Calculated properties

We ran HSE on Pd substituting for Ta in TaTe4 in C2/c (1 in 6) and found that its calculated HOMO-LUMO energy gap ΔE$_{HL}$ is 0.000 eV. When a Si$_\text{As}$ center (site 2 of 2) in orthorhombic Cs$_2$As$_3$ in Fmmm (1 in 18) is calculated with GGA-PBEsol (remark: doubtful: the moment doesn't fit the electron count, so bands are partly filled on this k-mesh), the calculated HOMO-LUMO energy gap ΔE$_{HL}$ is 0.000 eV. When Zn substituting for Ga (site 1 of 7) in Ga7AlP8 in R3m (1 in 21) is calculated with PBEsol+D3(BJ), the calculated HOMO-LUMO energy gap ΔE$_{HL}$ is 0.000 eV. We ran DD-r2SCANH on a Te$_\text{Cl}$ center in rhombohedral Na$_3$InCl$_6$ in R$\bar{3}$ (1 in 18) and found that its calculated HOMO-LUMO energy gap ΔE$_{HL}$ is 3.355 eV, its total spin moment per cell is 1 μB and its largest atomic spin magnetic moment is 0.636 μB. We ran LDA on Cd substituting for In in In2GaAs3 in I-4m2 (25% Cd) and found that its calculated HOMO-LUMO energy gap ΔE$_{HL}$ is 0.000 eV. When monoclinic ordered W$_{0.75}$Mo$_{0.25}$S$_{1.25}$Te$_{0.75}$ in Pm is calculated with LDA, the calculated HOMO-LUMO energy gap ΔE$_{HL}$ is 0.096 eV. We ran r²SCAN on a Cu$_\text{Ir}$ center in cubic MgTaIrZn in F$\bar{4}$3m (1 in 8) and found that its calculated HOMO-LUMO energy gap ΔE$_{HL}$ is 0.000 eV. When Sc substituting for V in HfVO4 in C2/m (1 in 6) is calculated with r²SCAN, the calculated HOMO-LUMO energy gap ΔE$_{HL}$ is 0.356 eV. When Cs2SnBr2Cl4 in I4/mmm is calculated with HSE06+SOC, the calculated HOMO-LUMO energy gap ΔE$_{HL}$ is 3.205 eV. When a neutral Vac$_\text{O}$ center (site 2 of 3) in orthorhombic V$_3$O$_7$ in Pmmn (40-atom cell) is calculated with HSE06+D3(BJ), the calculated HOMO-LUMO energy gap ΔE$_{HL}$ is 1.189 eV. We ran HSE on Ta substituting for Mg in NiAs-type MgTe in P63/mmc (1 in 36) (remark: doubtful) and found that its calculated HOMO-LUMO energy gap ΔE$_{HL}$ is 0.528 eV. We ran r²SCAN on a neutral Te vacancy (site 1 of 4) in Hg6ZnSe3Te4 in Cm (42-atom cell) and found that its calculated HOMO-LUMO energy gap ΔE$_{HL}$ is 0.000 eV.